Calculated properties

PySCF (B3LYP, small basis) gives HF with trifluoroacetic acid, 160 °C, 3000 Pa (remark: the pressure is the additive's, beside 1,000 Pa of HF) a helper's share of the nitride's rate of 0.99, a helper's saddle energy on oxide of 0.11 eV, a log10 of the nitride's etch rate in nm/min of -0.91 and a log10 of the selectivity for nitride of 4.97.